{"formula": "Sc3Ga2Al2N7", "sg": "R3m", "xc": "HSE06", "calculated band gap [eV]": 1.81}
{"formula": "CsTmS2", "sg": "P63/mmc", "xc": "LDA", "calculated band gap [eV]": 0.00}